[TPSS] NbSn3S7Se (No. 156): density of states within about 0.4 eV of the Fermi level = 0.202 states/eV per atom
[MS0] titanium diselenide (No. 227), lattice fixed to that of TiS2: density of states within about 0.4 eV of the Fermi level = 0.200 states/eV per atom
[DFT-r2SCAN] intermetallic WCu (No. 2): density of states within about 0.4 eV of the Fermi level = 0.606 states/eV per atom, Drude plasma energy (mean over directions) = 5.089 eV, resistivity times mean free path, ρλ (mean over directions) = 10.32 10⁻¹⁶ Ω m²
[DFT-HSE06] lithium auride (No. 129), (2+2) SL: density of states within about 0.4 eV of the Fermi level = 0.170 states/eV per atom
[DFT-r2SCAN] indium bismuth sulfide InBiS2 (No. 12), at p = 8 GPa: density of states within about 0.4 eV of the Fermi level = 0.119 states/eV per atom, highest zone-centre vibration of the computed cell = 371.0 cm⁻¹
[rVV10] Sn3TeSe8 (R-3m), +2.25% shear strain between [11-20] and [0001]: density of states within about 0.4 eV of the Fermi level = 0.335 states/eV per atom, energy relative to the unstrained cell = 0.360 meV/atom, shear stress = 0.186 GPa
[vdW-DF3-opt2] Sc3AlSi2 (Immm): density of states within about 0.4 eV of the Fermi level = 0.568 states/eV per atom
[rSCAN] tantalum niobium carbide TaNb2C3 (No. 190): density of states within about 0.4 eV of the Fermi level = 0.555 states/eV per atom
[OFR2] intermetallic HfZrIr4Ga2 (No. 65): density of states within about 0.4 eV of the Fermi level = 0.242 states/eV per atom, energy of mixing from HfIr2Ga and ZrIr2Ga in the I4/mmm structure = 0.469 meV/atom
[mBEEF] manganese germanide Mn2Ge (No. 139): density of states within about 0.4 eV of the Fermi level = 0.713 states/eV per atom, spin polarisation near the Fermi level = 15.70 %, largest spin moment on one atom = 3.081 μB
[DFT-PBEsol] hafnium tungsten titanium oxide HfW2TiO8 (No. 65): density of states within about 0.4 eV of the Fermi level = 0.411 states/eV per atom, shear modulus (Hill average) = 107.0 GPa, Young's modulus (Hill average) = 282.7 GPa, Poisson's ratio (Hill average) = 0.321, longitudinal speed of sound in a polycrystal = 6.763 km/s, transverse speed of sound in a polycrystal = 3.474 km/s
[rVV10] Re3S3Se2Te (No. 8): density of states within about 0.4 eV of the Fermi level = 0.448 states/eV per atom, shear modulus (Hill average) = 22.44 GPa, Young's modulus (Hill average) = 58.44 GPa, highest zone-centre vibration of the computed cell = 378.2 cm⁻¹, Poisson's ratio (Hill average) = 0.302
[LAK] intermetallic Cr2IrRh (No. 123): density of states within about 0.4 eV of the Fermi level = 0.909 states/eV per atom
[HSE12s] Sr4AgAu3P2Sb2 (Imm2): density of states within about 0.4 eV of the Fermi level = 0.072 states/eV per atom, energy of mixing from Sr2Ag2PSb and Sr2Au2PSb in the P-6m2 structure = 7.543 meV/atom
[DFT-HSE06] Ba2Sr2InGa3Al4 (No. 107), +3% shear deformation between [110] and [001]: density of states within about 0.4 eV of the Fermi level = 0.237 states/eV per atom, energy relative to the unstrained cell = 2.042 meV/atom, shear stress = 0.789 GPa
[DFT-r2SCAN] Ga3N2As (No. 156), +2% isotropic strain within the (10-10) plane: density of states within about 0.4 eV of the Fermi level = 0.093 states/eV per atom, mean in-plane stress, positive in tension = 4.613 GPa
[HSEsol+SOC] intermetallic Zr3CuAu5Al3 (No. 44): density of states within about 0.4 eV of the Fermi level = 0.227 states/eV per atom
[DFT-HSE06] LuPd2Au (C2/m): density of states within about 0.4 eV of the Fermi level = 0.175 states/eV per atom
[DFT-PBEsol] Ti6Mn4CoPd (I4/mmm): density of states within about 0.4 eV of the Fermi level = 0.786 states/eV per atom, shear modulus (Hill average) = 62.94 GPa, Young's modulus (Hill average) = 170.5 GPa, elastic constant C11 = 292.0 GPa, elastic constant C12 = 173.6 GPa, elastic constant C13 = 121.3 GPa
[DFT (LDA)] Hg2SnGeAs4 (I-42m): density of states within about 0.4 eV of the Fermi level = 0.190 states/eV per atom, highest zone-centre vibration of the computed cell = 254.3 cm⁻¹
[HSEsol] B2 cobalt aluminide (No. 221): density of states within about 0.4 eV of the Fermi level = 0.239 states/eV per atom
[TM] isoferroplatinum (Pt3Fe): density of states within about 0.4 eV of the Fermi level = 1.000 states/eV per atom, spin polarisation near the Fermi level = -35.25 %, largest spin moment on one atom = 3.303 μB [lab value: ordered moment = 3.3 μB (for Fe)]
[AM05] rhombohedral antimony (remark: doubtful): density of states within about 0.4 eV of the Fermi level = 0.222 states/eV per atom
[DFT-r2SCAN] Na2ScMnSe4 (P2/m): density of states within about 0.4 eV of the Fermi level = 0.231 states/eV per atom, spin polarisation near the Fermi level = 95.19 %, highest zone-centre vibration of the computed cell = 263.0 cm⁻¹, largest spin moment on one atom = 4.107 μB
[r2SCAN+D3(BJ)] VGeS4 (No. 109): density of states within about 0.4 eV of the Fermi level = 0.435 states/eV per atom
[r2SCAN+rVV10] hafnium tin vanadium selenide Hf2SnVSe8 (No. 156): density of states within about 0.4 eV of the Fermi level = 0.242 states/eV per atom, spin polarisation near the Fermi level = 67.45 %, largest spin moment on one atom = 1.569 μB
[r2SCAN+rVV10] YMn2SnSi (Cmcm): density of states within about 0.4 eV of the Fermi level = 0.545 states/eV per atom, spin polarisation near the Fermi level = -36.54 %, largest spin moment on one atom = 3.675 μB, energy of mixing from YMn2Si2 and YMn2Sn2 in the I4/mmm structure = 49.60 meV/atom
[vdW-DF-cx] Y2MnFe3Al4C2 (Fmmm): density of states within about 0.4 eV of the Fermi level = 0.629 states/eV per atom
[DFT-HSE06] Mo3AlCN (No. 164), lattice fixed to that of Ti3AlCN: density of states within about 0.4 eV of the Fermi level = 0.612 states/eV per atom
[DFT-PBEsol] Al3PNSb (No. 156): density of states within about 0.4 eV of the Fermi level = 0.230 states/eV per atom
[DFT (LDA)] Ag3Tl3TeSe5 (No. 8): density of states within about 0.4 eV of the Fermi level = 0.561 states/eV per atom
[DFT-PBEsol] Sc3Zr2TiCo6 (Cmmm), +1.2% biaxial strain in the (001) plane: density of states within about 0.4 eV of the Fermi level = 0.795 states/eV per atom, spin polarisation near the Fermi level = 5.00 %, largest spin moment on one atom = 0.570 μB, energy relative to the unstrained cell = 2.852 meV/atom, mean in-plane stress, positive in tension = 2.883 GPa